With DFT-HSE06, we obtain for an O vacancy that has trapped two H in amorphous In–Ga oxide of composition In:Ga = 1:1 (E_F = E_CBM, μ referenced to ½O₂ and ½H₂) (remark: a learned potential made the glass; not checked against measurements) a standard deviation of the site-dependent formation energy for the charge state q = +2 of 0.33 eV and a standard deviation of the site-dependent formation energy for the charge state q = 0 of 0.23 eV.
With HSE06 (relaxed in HSE06), we obtain for interstitial hydrogen in low-density amorphous InGaZnO₄ (5.24 g/cm³) (E_F at the CBM, referenced to ½H₂) (remark: a learned potential made the glass; not checked against measurements; some of its traps are shallow in r2SCAN, and may ionise in a larger cell) a standard deviation of the site-dependent formation energy for the charge state q = -1 of 0.42 eV.
With DFT-r2SCAN, we obtain for interstitial F in amorphous In-Zn oxide (In:Zn = 1:1) (Fermi level at the conduction band minimum, against ½F2) (remark: a learned potential made the glass; not checked against measurements) a standard deviation of the site-dependent formation energy for the charge state q = -1 of 0.28 eV.
With HISS, we obtain for oxygen vacancy (V_O) in amorphous indium gallium zinc oxide with In:Ga:Zn = 4:2:3 (E_F at the CBM, referenced to ½O₂) (remark: a learned potential made the glass; not checked against measurements) a standard deviation of the site-dependent formation energy for the charge state q = +2 of 0.82 eV.
Calculations on substitutional N at the O site in a-InGaZnO with In:Ga:Zn = 5:1:6 (E_F = E_CBM, μ referenced to ½N₂ and ½O₂) with DFT-HSE06 (remark: a learned potential made the glass; not checked against measurements, and a related check on crystals missed) yield a standard deviation of the site-dependent formation energy for the charge state q = +1 of 0.50 eV and a standard deviation of the site-dependent formation energy for the charge state q = -1 of 0.30 eV.
With DD-PBE0, we obtain for interstitial Cl in amorphous In-Ga-Zn oxide (In:Ga:Zn = 1:4:1) (Fermi level at the conduction band minimum, against ½Cl2) (remark: a learned potential made the glass; not checked against measurements) a standard deviation of the site-dependent formation energy for the charge state q = -1 of 0.45 eV.
With DFT-HSE06, we obtain for H_i in a-Ga-Zn-O (Ga:Zn = 1:5) (E_F at the CBM, referenced to ½H₂) (remark: a learned potential made the glass; not checked against measurements) a standard deviation of the site-dependent formation energy for the charge state q = +1 of 0.27 eV and a site-to-site spread (1σ) in the formation energy of the -1 state with only the hydride counted for the -1 state of 0.31 eV.
Calculations on interstitial H in amorphous In-Zn oxide (In:Zn = 2:1) (Fermi level at the conduction band minimum, against ½H2) with HISS (remark: a learned potential made the glass; not checked against measurements; some of its traps are shallow in r2SCAN, and may ionise in a larger cell) yield a standard deviation of the site-dependent formation energy for the charge state q = -1 of 0.59 eV and a site-to-site spread (1σ) in the formation energy of the -1 state with only the hydride counted for the -1 state of 0.45 eV.
Calculations on oxygen vacancy (V_O) in amorphous indium gallium zinc oxide with In:Ga:Zn = 1:1:4 (E_F at the CBM, referenced to ½O₂) with DFT-HSE06 (remark: a learned potential made the glass; not checked against measurements) yield a standard deviation of the site-dependent formation energy for the charge state q = +2 of 0.64 eV.
With DFT-r2SCAN, we obtain for amorphous indium gallium zinc oxide (In:Ga:Zn = 2:3:1 in atomic ratio) with interstitial hydrogen (E_F at the CBM, referenced to ½H₂) (remark: a learned potential made the glass; not checked against measurements; some of its traps are shallow in r2SCAN, and may ionise in a larger cell) a standard deviation of the site-dependent formation energy for the charge state q = -1 of 0.44 eV.
Calculations on the F-for-O substitution in amorphous In-Ga oxide with 2 In to every 1 Ga (E_F = E_CBM, μ referenced to ½F₂ and ½O₂) with DFT-r2SCAN (remark: a learned potential made the glass; not checked against measurements) yield a standard deviation of the site-dependent formation energy for the charge state q = +1 of 0.38 eV.
With DD-PBE0, we obtain for oxygen vacancy (V_O) in amorphous indium gallium oxide with In:Ga = 3:1 (E_F at the CBM, referenced to ½O₂) (remark: a learned potential made the glass; not checked against measurements) a standard deviation of the site-dependent formation energy for the charge state q = +2 of 0.58 eV.
With DFT-r2SCAN, we obtain for oxygen vacancy (V_O) in amorphous indium gallium zinc oxide with In:Ga:Zn = 1:3:6 (E_F at the CBM, referenced to ½O₂) (remark: a learned potential made the glass; not checked against measurements; some of its traps are shallow in r2SCAN, and may ionise in a larger cell) a standard deviation of the site-dependent formation energy for the charge state q = 0 of 0.27 eV.
Calculations on interstitial O in amorphous In-Ga-Zn oxide (In:Ga:Zn = 4:1:1) (Fermi level at the conduction band minimum, against ½O2) with DFT-r2SCAN (remark: a learned potential made the glass; not checked against measurements, and a related check on crystals missed) yield a standard deviation of the site-dependent formation energy for the charge state q = 0 of 0.26 eV and a standard deviation of the site-dependent formation energy for the charge state q = -2 of 0.36 eV.
Calculations on an O vacancy in amorphous In-Zn oxide (In:Zn = 1:5) (Fermi level at the conduction band minimum, against ½O2) with DFT-r2SCAN (remark: a learned potential made the glass; not checked against measurements; some of its traps are shallow in r2SCAN, and may ionise in a larger cell) yield a standard deviation of the site-dependent formation energy for the charge state q = 0 of 0.21 eV.
With DFT-HSE06, we obtain for oxygen vacancy (V_O) in amorphous indium gallium oxide with In:Ga = 1:2 (E_F at the CBM, referenced to ½O₂) (remark: a learned potential made the glass; not checked against measurements) a standard deviation of the site-dependent formation energy for the charge state q = +2 of 0.81 eV.
With HISS, we obtain for an O vacancy filled by one H in amorphous In-Ga-Zn oxide, In:Ga:Zn atomic ratio 2:1:3 (E_F = E_CBM, μ referenced to ½O₂ and ½H₂) (remark: a learned potential made the glass; not checked against measurements) a standard deviation of the site-dependent formation energy for the charge state q = +1 of 0.42 eV.
With HISS, we obtain for a V_O+2H complex in a-InGaZnO (In:Ga:Zn = 1:1:2) (E_F = E_CBM, μ referenced to ½O₂ and ½H₂) (remark: a learned potential made the glass; not checked against measurements) a standard deviation of the site-dependent formation energy for the charge state q = +2 of 0.23 eV and a standard deviation of the site-dependent formation energy for the charge state q = 0 of 0.37 eV.
Calculations on amorphous indium gallium zinc oxide (In:Ga:Zn = 3:1:2 in atomic ratio) with interstitial hydrogen (E_F at the CBM, referenced to ½H₂) with DFT-r2SCAN (remark: a learned potential made the glass; not checked against measurements) yield a standard deviation of the site-dependent formation energy for the charge state q = +1 of 0.21 eV and a site-to-site spread (1σ) in the formation energy of the -1 state with only the hydride counted for the -1 state of 0.34 eV.
With DD-PBE0, we obtain for an O vacancy in amorphous In-Zn oxide (In:Zn = 5:1) (Fermi level at the conduction band minimum, against ½O2) (remark: a learned potential made the glass; not checked against measurements; some of its traps are shallow in r2SCAN, and may ionise in a larger cell) a standard deviation of the site-dependent formation energy for the charge state q = 0 of 0.54 eV.
With DD-PBE0, we obtain for interstitial H in amorphous In-Ga-Zn oxide (In:Ga:Zn = 1:2:1) (Fermi level at the conduction band minimum, against ½H2) (remark: a learned potential made the glass; not checked against measurements) a standard deviation of the site-dependent formation energy for the charge state q = +1 of 0.28 eV and a site-to-site spread (1σ) in the formation energy of the -1 state with only the hydride counted for the -1 state of 0.38 eV.
With HSE06 (relaxed in HSE06), we obtain for substitutional Cl at the O site in a-InGaZnO with In:Ga:Zn = 10:1:1 (E_F = E_CBM, μ referenced to ½Cl₂ and ½O₂) (remark: a learned potential made the glass; not checked against measurements; the sites that gave a value needn't be typical; some sites trap no further electrons; some of its traps are shallow in r2SCAN, and may ionise in a larger cell) a standard deviation of the site-dependent formation energy for the charge state q = -1 of 0.56 eV.
With HISS, we obtain for an O vacancy that has trapped two H in amorphous Ga–Zn oxide of composition Ga:Zn = 1:2 (E_F = E_CBM, μ referenced to ½O₂ and ½H₂) (remark: a learned potential made the glass; not checked against measurements) a standard deviation of the site-dependent formation energy for the charge state q = +2 of 0.75 eV and a standard deviation of the site-dependent formation energy for the charge state q = 0 of 0.41 eV.
Calculations on Cl_i in a-In-Zn-O (In:Zn = 1:2) (E_F at the CBM, referenced to ½Cl₂) with HISS (remark: a learned potential made the glass; not checked against measurements) yield a standard deviation of the site-dependent formation energy for the charge state q = -1 of 0.28 eV.
Calculations on oxygen vacancy (V_O) in amorphous gallium zinc oxide with Ga:Zn = 2:1 (E_F at the CBM, referenced to ½O₂) with HISS (remark: a learned potential made the glass; not checked against measurements) yield a standard deviation of the site-dependent formation energy for the charge state q = +2 of 0.75 eV and a standard deviation of the site-dependent formation energy for the charge state q = 0 of 0.39 eV.
Calculations on an H-occupied O vacancy in amorphous Ga-Zn oxide with Ga:Zn = 1:1 (E_F = E_CBM, μ referenced to ½O₂ and ½H₂) with DFT-HSE06 (remark: a learned potential made the glass; not checked against measurements) yield a standard deviation of the site-dependent formation energy for the charge state q = +1 of 0.38 eV.
Calculations on an H-occupied O vacancy in amorphous In-Zn oxide with In:Zn = 1:3 (E_F = E_CBM, μ referenced to ½O₂ and ½H₂) with DFT-HSE06 (remark: a learned potential made the glass; not checked against measurements) yield a standard deviation of the site-dependent formation energy for the charge state q = +1 of 0.35 eV.